DFT results

According to ωB97X-D3(BJ), gaseous AlMe(OH) (name: hydroxo(methyl)aluminium) has a net atomic charge of aluminum in the Hirshfeld scheme of 0.41 e, a Hirshfeld fragment charge of the CH3 ligand of -0.16 e, a Hirshfeld charge on the hydroxyl group of -0.25 e, a Hirshfeld spin density on Al of 0.78, a sum of Hirshfeld atomic spin populations over the methyl ligand of 0.15 and a Hirshfeld spin on the coordinated OH group of 0.08. According to r2SCAN-D4/SMD//B3LYP-D4, the aqueous cleavage of the Ga-O bond of Ga(OH)F(H2O)-OGa(OH)2(H2O) (a cluster model of Ga2O3) by acid hydrolysis with H3O⁺ (3 further explicit waters, etchant at 1 mol/L, hydrolysis) (remark: this method missed its lab check; the metal has fewer neighbors than in many solids, so may react far more easily than its film; the metal may hold too few waters; ωB97M-V's barriers on metals are below measured ones; forms with a further bridge, which can be much lower, were left out) has a Gibbs free energy of activation ΔG‡ at 25 °C for the greatest climb from the reactants or any previously reached minimum of 39.0 kJ/mol and a log10 of the pseudo-first-order Eyring rate constant per bond in s⁻¹ at 25 °C and 1 mol/L etchant of 6.0. According to HSE06 on r2SCAN geometries, a Ga atom (bonded to 4 O; 3.42 Å from the defect) at an O vacancy holding one H (charge +1; as H on metal; the missing O was bonded to 3 In and 1 Ga; nearest metals In at 1.9 Å, In at 2.5 Å, In at 2.6 Å, Ga at 2.7 Å and Zn at 3.0 Å) in amorphous indium gallium zinc oxide with an atomic ratio of In:Ga:Zn = 1:2:1 (remark: such values missed their lab check; a learned potential made the glass; includes a lasting rearrangement of the glass; the sign means little, as η is near 1) has a ⁷¹Ga quadrupole coupling constant (C_Q) of 12.4 MHz. According to r2SCAN+rVV10, an unsupported (-101) nanosheet comprising 8 cationic layers of m-Hf0.5Zr0.5O2 (P21/c) (clean slab, biaxial strain ε = +1.5%, Hf planes alternating with Zr planes) (remark: not checked against measurements; the k-mesh can miss a band edge) has a mean IE of the two faces of 6.63 eV, an E_vac − E_CBM averaged over both faces of 2.07 eV and a computed electronic band gap (counting any surface states) of 4.6 eV. According to PBEsol on r2SCAN geometries, the (001) antiphase boundary in scandium trialuminide (Al3Sc) (Pm-3m, #221) (1/2[110] translation across the fault plane) (remark: the same calculation in r2SCAN missed its lab check) has a fault energy per unit area of 338 mJ/m². According to optB88-vdW//r2SCAN+rVV10, the reaction F* + RuO4 → RuO4F* (bound by one of its O in the place of that F) on amorphous Si3N4 bearing 4.3 fluorine atoms and 4.3 NH groups per square nanometer (slab cell with a surface area of 1.16 nm²) (remark: r2SCAN+rVV10 missed its lab check on barriers; a higher saddle may lie on the way; its edge-sharing tetrahedra may be unusually reactive; one patch of a glass that a learned potential made; the slab has a lower form) has a barrier height measured from the adsorbed state of 1.39 eV and an apparent activation energy relative to the separated reactants of 0.77 eV. According to r2SCAN+rVV10//rev-vdW-DF2, CH2* → CH* + H* on Al/Co-terminated CoAl(110) (remark: not checked against measurements; the slab's lower magnetic state isn't used) has an energy change of the surface reaction, each species adsorbed on its own of -0.65 eV. According to r2SCAN-D4//ωB97X-D3(BJ), gaseous PtH (name: platinum monohydride) (remark: not checked against measurements; includes a large, rough spin-orbit shift; the ion may have a lower form) has an adiabatic IE of 9.46 eV. At the PBE0-D3(BJ)//ωB97X-D3(BJ) level, the reaction IrF2Cl(g) → IrF2(g) + Cl(g) (remark: not checked against measurements) shows a D_0 of 2.61 eV. At the PBE0-D3(BJ)/SMD//B3LYP-D4 level, the process HF + SiF2(OH)(NHSiH3) → SiH3(NH2) + SiF3(OH) in the aqueous phase (in pure water, 1 M undissociated molecules, continuum solvation only) (remark: checked against only a few measurements; the continuum hydrates HF too weakly) shows a reaction Gibbs energy ΔrG at 25 °C of -49.2 kJ/mol. At the PBE0-D3(BJ)//ωB97X-D3(BJ) level, e⁻ + S2F2 → [SF]⁻ + SF (DEA, gas phase) (parent molecule: disulfur difluoride) (remark: not checked against measurements) shows a reaction threshold energy from thermochemistry at 0 K of 1.27 eV. According to LAK on r2SCAN geometries, a Ga atom (bonded to 5 O at 1.82 to 2.04 Å) in am-InGaZnO4 (defect-free, melt-quenched sample 5) (remark: such values missed their lab check; a learned potential made the glass; the sign means little, as η is near 1) has a ⁷¹Ga quadrupole coupling constant (C_Q) of 9.0 MHz. According to transition-state theory on r2SCAN+rVV10, 1-hexene adsorbed on OH-terminated amorphous HfO2 (6.7 OH nm⁻²) (slab cell with a surface area of 1.19 nm²) (remark: not checked against measurements; one patch of a glass that a learned potential made) has an Arrhenius activation energy for molecular desorption (250 °C) of 0.77 eV, a log10 of the prefactor of molecular desorption in s⁻¹ at 250 °C of 16.9, a decadic logarithm of the molecular desorption rate constant in s⁻¹ at 150 °C of 7.8, a decadic logarithm of the molecular desorption rate constant in s⁻¹ at 250 °C of 9.5, a decadic logarithm of the molecular desorption rate constant in s⁻¹ at 350 °C of 10.7 and a decadic logarithm of the molecular desorption rate constant in s⁻¹ at 450 °C of 11.5. According to scalar-relativistic ωB97M-V, the Be–Cr pair (neutral atoms, isolated) (ΔE = E_pair − ΣE_atom, lowest electronic state identified) (remark: not checked against measurements) has an interaction energy at a separation of 0.7 Å of 84.24 eV, an interaction energy at a separation of 0.8 Å of 49.42 eV, an interaction energy at a separation of 0.9 Å of 29.67 eV, an interaction energy at a separation of 1 Å of 18.75 eV, an interaction energy at a separation of 1.1 Å of 12.78 eV and an interaction energy at a separation of 1.2 Å of 9.001 eV. At the HSE06 level, the O_C–V_C center in 4H-silicon carbide (4H polytype, charge -1, spin 1/2, on the hexagonal site of C and the quasi-cubic site of C, about Cs symmetry, nucleus: Si with 3 C at 1.89 to 1.94 Å and 1 Si at 2.30 Å, 2.3 Å from the atom with the most spin) (remark: the isotropic part lacks core polarization) shows an isotropic ²⁹Si hyperfine parameter A_iso of 25.0 MHz and an anisotropic ²⁹Si hyperfine constant b (A∥ = a + 2b) of 1.74 MHz. At the r²SCAN level, Cr_Li in ferroelectric lithium niobate (R3c, #161) (remark: this charge state isn't settled) shows a Cr site-projected magnetic moment inside the PAW augmentation sphere, defect charge +1 of 2.44 μB. According to DD-PBE0, O-vacancy defect in a-In-Ga-Zn-O of metal composition In:Ga:Zn = 3:1:1 (atomic) (N = 168 atoms, sample 4) (remark: a learned potential made the glass; not checked against measurements; the highest saddle's energy is only estimated) has a percolation barrier for migration, referenced to the deepest site, charge +2 of 1.23 eV. At the r2SCAN ΔSCF on r2SCAN+rVV10 geometries level, a surface Si atom (bonded to 3 Co, and to N of the adsorbate; 0.2 Å above the adsorbate-free surface's top heavy atom) beside intact adsorbed SiMe3(NMe2) on bare CoSi2(111), ending in a Si-Co-Si trilayer (coverage 0.91 per nm²) (remark: its lab check passed, but had no case like this) shows a Si 2p3/2 core-level binding energy (CLBE, Fermi-level reference, aligned to one measured peak) of 99.30 eV, a Si 2p3/2 binding energy shift relative to the substrate peak of -0.09 eV, an initial-state Si 2p3/2 chemical shift referenced to the substrate signal of 0.11 eV and a final-state contribution to the Si 2p3/2 core-level shift relative to the substrate peak of -0.20 eV. According to a collision-limit estimate on ωB97M(2)//PBE0-D3(BJ), the gas-phase reaction [InMe2Br]2 → 2 InMe2Br (remark: not checked against measurements) has an upper-limit estimate of log10(k∞ / s⁻¹) at T = 200 °C of 5.1, an upper-limit estimate of log10(k∞ / s⁻¹) at T = 300 °C of 7.6 and an upper-limit estimate of log10(k∞ / s⁻¹) at T = 400 °C of 9.3. At the r2SCAN+rVV10 level, an O atom (bonded to H and C, and to Ta of the surface) of intact adsorbed HCOOH on bare cubic TaN(100), distorted (coverage 0.65 per nm²) (remark: the thin slab distorts; the surface is metastable, as it has a lower form; at best metastable, as a reacted form is lower) shows an O–H bond length of 0.97 Å, an O–C bond length of 1.55 Å, a r(O_ads–Ta_surf) of 2.23 Å and a Δz above the uppermost heavy atom of the adsorbate-free surface of 1.6 Å. According to RPBE//r2SCAN+rVV10, the removal of one surface atom as Pt(g) on initially bare Pt(111), after adsorbing 5.0 I per nm² (0.80 nm² cell) (remark: not checked against measurements; an upper bound) has a ΔE_removal at the most favorable site found, with any ligands drawn from the surface of 5.01 eV. According to LDA, polar orthorhombic (Pca21) Hf0.5Zr0.5O2 with Mg on 3.12% of the cation sites and compensating vacancies on 1.56% of the O sites (ε = -1% (biaxial), (001) film, Zr16Hf15MgO63 SQS supercell, uniform P reversal, oxygen moving across the cation planes via a Pbcm structure) (remark: the same calculation in r2SCAN+rVV10 missed its lab check; real films switch at far lower fields) has a theoretical intrinsic coercivity from the steepest slope of the polarization-reversal path, forward of 18.1 MV/cm and an ideal coercive field from the steepest point of the switching energy profile, backward of 19.2 MV/cm. According to HSE06 + Boltzmann transport with a constant mean free path, B4 Co2 Mo1 (Immm, #71) (r2SCAN-relaxed structure, a < b < c) (remark: the same calculation in r2SCAN missed its lab check) has an apparent Hall density at T = 295 K based on the magnitude of the average RH of 4.12 ×10²² cm⁻³ and a μ_Hall/ℓ (T = 295 K, MFP ℓ in nm) of 1.03 cm²/Vs. According to r²SCAN, an O vacancy in an W(110)/amorphous Al2O3/W(110) stack with 6.2 more O per nm² (in amorphous Al2O3, 5.4 Å from the outermost electrode layer at interface 1, site with 4 Al nearest neighbours, areal density 8.8×10¹³ cm⁻²) (remark: one site in one model; includes a wider rearrangement of the stack; a lone defect's would differ; not checked against measurements) has an E_f(EF,electrode) relative to molecular O2 of 4.75 eV, an energy to transfer this site's O into an inner interstitial site of the electrode (negative if energetically favourable) of 5.13 eV and an O transfer energy from this site to the nearer interface (negative = favourable) of 0.34 eV.